WMoS2Se2 (P-6m2, #187); GFN1-xTB (tight binding) (remark: doubtful: it relaxed to a cell whose proportions differ from the given one's by over 8%); volume: 18.2 Å³/atom
Hf2PtCu (P4/mmm, #123); SevenNet-l3i5 (machine-learned potential); volume: 17.8 Å³/atom
magnesium germanium nitride (P3m1, #156), +1.5% strain applied along the [0001] axis; MACE-MPA-0 (machine-learned potential); volume: 12.6 Å³/atom
Cd5Hg3Te8 (Pm), Pm order with 46% unlike pairs; r2SCAN; volume: 35.4 Å³/atom